DFT results

crystal & space group & case & method & remark & result \\
\hline
MoAg$_6$ & Fm-3m, no. 225 & uniaxial strain ε = -1% along [111] & EAM (force field) & - & average volume per atom 19.0 Å3/atom \\
HfSi$_5$C$_6$ & P3m1, no. 156 & - & SevenNet-l3i5+D3(BJ) (machine-learned potential) & - & C44 33.81 GPa \\
Sc$_2$InN$_3$ & P-3m1, no. 164 & uniaxial strain ε = +2% along [0001] & GGA-PBE & - & hole effective mass (harmonic mean over directions) 0.414 m_0 \\
W$_3$NbS$_6$Se$_2$ & P3m1, no. 156 & - & DFT-LDA & doubtful: it includes the strain energy of another functional's geometry & enthalpy of formation -0.96 eV/atom \\